Simulation summary

When an individual gallium adatom on the surface of monolayer 1T-HfS2 is calculated with transition-state theory on r2SCAN+rVV10 (remark: this method missed its lab check on barriers; may depend on the cell and k-mesh; only a scale, as the barrier is under 3 kT), the k_hop per path along the easiest direction (T = 250 °C) is 1e+11 s⁻¹ and the k_hop per path along the easiest direction (T = 400 °C) is 1.9e+11 s⁻¹.

When the second transition state in the aqueous cleavage of the Si-N bond of Si(NHSiH3)F2-NHSiH3 (a cluster model of silicon nitride) by F⁻ with NH4⁺ (3 further explicit waters, etchant at 1 mol/L, its parts already together, associative path; at this point: H transfer) is calculated with B3LYP-D4/C-PCM, the Si–N(leaving group) distance is 1.808 Å and the magnitude of the imaginary wavenumber is 852 cm^-1.

We ran DFT-r2SCAN on a Ga atom (bonded to 4 O; 3.84 Å from the defect) at an O vacancy holding one H (charge -1; as H on metal; the missing O was bonded to 3 Ga; nearest metals Ga at 1.7 Å, Ga at 1.9 Å, Ga at 2.1 Å, Ga at 3.1 Å and Ga at 3.3 Å) in amorphous-phase Ga2O3 (remark: not checked against measurements; a learned potential made the glass; metals trap two of the electrons; includes a lasting rearrangement of the glass; without the cell's charged background, about 0.2 eV higher per unit of positive charge; with the core hole its sign may differ) and found that its Ga 1s XPS binding energy shift (initial-state approximation) referenced to the mean of all Ga sites in the defect-free film is 0.29 eV and its ΔEB(Ga 1s, initial state) with respect to the same site in the defect-free cell is 0.03 eV.

When CH2CH2OH adsorbed on Ru(0001) precovered with 2.5 acac per nm² (1.59 nm² cell, acac: acetylacetonate) is calculated with RPBE//rev-vdW-DF2 (remark: the same calculation in rev-vdW-DF2 missed its lab check on clean surfaces; the clean surface's cell may differ in width), the adsorption energy penalty vs. the clean surface (positive = weaker binding) is 0.29 eV.

We ran DFT-r2SCAN on a Ga atom (bonded to 4 O; 3.83 Å from the defect) at an O vacancy (charge 0; the missing O was bonded to 1 In and 2 Ga; nearest metals In at 1.6 Å, Ga at 1.7 Å, Ga at 2.4 Å, Ga at 3.2 Å and Ga at 3.7 Å) in amorphous oxide of In and Ga in the atomic ratio 1:2 (remark: such values missed their lab check; a learned potential made the glass) and found that its C_Q(⁷¹Ga) is -10.0 MHz and its asymmetry parameter of the nuclear quadrupole interaction is 0.70.

When inward diffusion of F at the Si-terminated IrSi(011) surface (axes b < a < c, 1.3 F atoms/nm², from its most stable site on the surface to that up to 2.15 Å deep) is calculated with r2SCAN+rVV10 + harmonic transition-state theory on rescaled rev-vdW-DF2 geometries and vibrations (remark: not checked against measurements; the saddle leads to a state with a displaced host atom), the log₁₀[k(200 °C)/s⁻¹] is -51.1, the log₁₀[k(300 °C)/s⁻¹] is -40.0 and the log₁₀[k(400 °C)/s⁻¹] is -32.2.

We ran HSE06-D3(BJ)//r2SCAN+rVV10 on the reaction O-H* + Hf(NMe2)4 → O-Hf(NMe2)3* + HNMe2 (first ligand exchange) on rutile SnO2(110), hydroxylated with 4.7 terminal OH/nm² and 4.7 bridging OH/nm² (surface cell area 1.29 nm²) (remark: not checked against measurements; a structure isn't fully relaxed; charge probably enters the slab's conduction band, so it's sensitive to the k-mesh and method; sensitive to the slab's thickness) and found that its best-site reaction energy including product desorption, from separated reactants to separated products (best of the sites found) is -2.00 eV.

We ran DFT-r2SCAN on an O atom (bonded to 2 In and 1 Ga; 2.61 Å from the defect) at an O vacancy holding two H (charge +2; as one H on metal and a hydroxyl; the missing O was bonded to 3 Ga; nearest metals Ga at 1.5 Å, Zn at 2.9 Å, Ga at 3.0 Å, Ga at 3.0 Å and Ga at 3.0 Å) in amorphous InGaZnO_x (In/Ga/Zn molar ratio 1/4/1) (remark: not checked against measurements; a learned potential made the glass; includes a lasting rearrangement of the glass; without the cell's charged background, about 0.2 eV higher per unit of positive charge; with the core hole its sign may differ) and found that its O 1s XPS binding energy shift (initial-state approximation) referenced to the mean of all O sites in the defect-free film is 0.26 eV and its ΔEB(O 1s, initial state) with respect to the same site in the defect-free cell is -0.03 eV.